Simulation summary

A neutral Ge interstitial in GeSi5N8 [Pm] (28-atom cell) was studied in GGA-PBEsol, where its largest shift of a host atom equals 0.221 Å.
Within GGA-PBE, neutral Al_i in trigonal Al2 As6 Ga3 In1 [No. 156] (calculated in a cell of 36 atoms) is found to have a largest shift of a host atom of 2.262 Å.
Within PBE+D3(BJ), neutral O_i in monoclinic Ag1 Br4 Sb1 [No. 10] (calculated in a cell of 24 atoms) is found to have a largest shift of a host atom of 1.351 Å.
Within GGA-PBEsol, neutral F_i in orthorhombic Hf1 O8 Zr3 [No. 25] (calculated in a cell of 24 atoms) is found to have a largest shift of a host atom of 0.214 Å.
Neutral O_i in 2H-InAs (calculated in a cell of 36 atoms) was studied in GGA-PBEsol, where its largest shift of a host atom equals 0.457 Å.
Within r²SCAN, neutral O_i in cubic Ir2 P1 [No. 225] (calculated in a cell of 24 atoms) is found to have a largest shift of a host atom of 0.052 Å.
Within GGA-PBEsol, neutral H_i in rhombohedral Al2 S3 [No. 167] (calculated in a cell of 40 atoms) is found to have a largest shift of a host atom of 0.175 Å.
Within GGA-PBEsol, a neutral O interstitial in Ge [P-3m1] (36-atom cell) is found to have a largest shift of a host atom of 0.413 Å.
Within GGA-PBEsol, neutral H_i in ilmenite-type MnGeO3 [No. 148] (calculated in a cell of 40 atoms) is found to have a largest shift of a host atom of 0.517 Å.
Within r²SCAN, a neutral O interstitial in NbV3O8 [Cmmm] (24-atom cell) is found to have a largest shift of a host atom of 0.453 Å.
A neutral S interstitial in Zr2CS MAX phase [P63/mmc] (32-atom cell) was studied in r²SCAN, where its largest shift of a host atom equals 1.378 Å.
Neutral Cu_i in monoclinic Ge1 Si1 [No. 12] (biaxially strained by -1% in the (11-20) plane ({110} in cubic notation), cell of 36 atoms) was studied in GGA-PBEsol, where its largest shift of a host atom equals 0.123 Å.